Compound; System; Theory; Remark; Result
antipolar orthorhombic (Pbca) Hf0.5Zr0.5O2 with Ca on 3.12% of the cation sites and compensating vacancies on 1.56% of the O sites; clamped to the polar phase's (111) plane at -2% biaxial strain, in its own lowest orientation, one quasi-random Zr16Hf15CaO63 cell; r²SCAN+rVV10; -; "cell volume normalized per cation site 32.82 Å³; in-plane film stress, averaged over the two in-plane directions (tensile > 0) -7.1 GPa"
layered hexagonal (held flat) AlN; stress-free; r²SCAN+rVV10; -; "cell volume normalized per cation site 19.37 Å³; ratio of lattice constants c/a 1.256"
polar orthorhombic (Pca21) ZrO2 with Ge on 3.12% of the cation sites; stress-free, one quasi-random Zr31GeO64 cell, uniform polarization reversal through the tetragonal structure; r²SCAN+rVV10; -; "cell volume per cation at the saddle point 33.99 Å³; calculated energy gap (at the transition state) 4.60 eV"
tetragonal (P42/nmc) HfO2 with Y on 12.5% of the cation sites, Si on 6.25% of the cation sites and compensating vacancies on 3.12% of the O sites; stress-free, one quasi-random Hf26Y4Si2O62 cell; r²SCAN+rVV10; -; cell volume normalized per cation site 33.30 Å³
wurtzite AlN with Zn on 8.33% of the cation sites and Ti on 8.33% of the cation sites; stress-free, one quasi-random Al40Zn4Ti4N48 cell, uniform polarization reversal through the layered hexagonal structure; r²SCAN+rVV10; -; "cell volume per cation at the saddle point 20.10 Å³; c/a at the transition state 1.300; calculated energy gap (at the transition state) 1.60 eV"
Mg-doped monoclinic ZrO2 (P21/c) with Mg on 3.12% of cation sites and charge-compensating vacancies on 1.56% of O sites; +2% biaxial strain relative to the polar phase's (001) plane, lowest-energy orientation for this phase, one Zr31MgO63 SQS cell; r²SCAN+rVV10; -; "cell volume normalized per cation site 35.18 Å³; in-plane film stress, averaged over the two in-plane directions (tensile > 0) 0.1 GPa"
vacancy-compensated Co-doped HfO2 in the antipolar Pbca structure, 6.25% Co on cation sites, 3.12% V_O on O sites; zero pressure, one Hf30Co2O62 SQS; r²SCAN+rVV10; -; "cell volume normalized per cation site 32.85 Å³; total spin magnetic moment per cell, from a ferromagnetic starting configuration 6 Bohr magnetons"
wurtzite AlN alloyed with Gd at 8.33% of the cation sites; stress-free, one Al44Gd4N48 SQS, homogeneous ferroelectric reversal along the path through the layered-hexagonal nonpolar reference; r²SCAN+rVV10; 4f levels left out; "cell volume per cation at the saddle point 20.76 Å³; c/a at the transition state 1.273; calculated energy gap (at the transition state) 3.09 eV"
(Mg, Ti)-codoped w-GaN with Mg on 8.33% and Ti on 8.33% of cation sites; (0001) film, biaxial strain ε = 0%, one quasi-random cation arrangement in a Ga40Mg4Ti4N48 cell; r²SCAN+rVV10; -; "cell volume normalized per cation site 23.00 Å³; ratio of lattice constants c/a 1.615; u_avg (wurtzite internal parameter) 0.3790; in-plane film stress, averaged over the two in-plane directions (tensile > 0) 0.0 GPa"
wurtzite Al0.67Sc0.33N alloyed with Y at 16.7% of the cation sites; (0001) film, biaxial strain ε = 0%, one quasi-random cation arrangement in an Al24Sc16Y8N48 cell; r²SCAN+rVV10; -; "cell volume normalized per cation site 25.12 Å³; ratio of lattice constants c/a 1.471; u_avg (wurtzite internal parameter) 0.4088; in-plane film stress, averaged over the two in-plane directions (tensile > 0) 0.0 GPa"
substoichiometric polar Pca2_1 HfO2 with uncompensated oxygen vacancies occupying 1.56% of the O sublattice; (111) film at +2% biaxial strain, Hf32O63 cell, uniform polarization reversal with the polar and spacer layers swapping roles; r²SCAN+rVV10; another path to the same state is lower; "cell volume per cation at the saddle point 35.27 Å³; calculated energy gap (at the transition state) 2.17 eV"
wurtzite AlN with Mg on 8.33% of the cation sites and Ti on 8.33% of the cation sites; (0001) film at -3% biaxial strain, one quasi-random Al40Mg4Ti4N48 cell, lowest unconstrained path found for polarization reversal in 48 formula units; r²SCAN+rVV10; -; "cell volume per cation at the saddle point 20.96 Å³; c/a at the transition state 1.702; calculated energy gap (at the transition state) 2.23 eV"